Simulation summary

In6Sb2SeS3 (Amm2) | AM05 (remark: doubtful: it includes the strain energy of another functional's geometry) | energy of mixing ΔE_mix (reference states: In3SbSe2 and In3SbS2, both in space group I4/mmm) 1.134 meV atom⁻¹